With LDA, we obtain for K2PtSeS [Pmmm] (1 + 1 superlattice) a mean nearest-neighbour (NN) distance of selenium for a coordination number of 2 of 2.442 Å.